Q: What does hybrid DFT (HSE06) give for ordered CdSiAs1.5P0.5 (#5) (remark: doubtful: it includes the strain energy of another functional's geometry)?
A: The ΔH_f is -0.2 eV atom⁻¹.

Q: What does DFT (PBEsol) give for the neutral oxygen vacancy (V_O) (site 1 of 2) in LiCO2 (#14) (pure-element reservoirs, 32-atom supercell)?
A: The formation energy is 5.4 eV.

Task: estimate the hybrid DFT (HSE06) result for a (110) slab of Sr2PdAg (#123) (7.9-Å-thick slab).
Answer: vacuum work function 2.7 eV

Task: estimate the hybrid DFT (HSE06) result for vanadium substituting for niobium in L12 NbRu3 (site fraction 1/8).
Answer: density of states N(E) averaged over approximately E_F ± 0.4 eV 0.823 states/eV per atom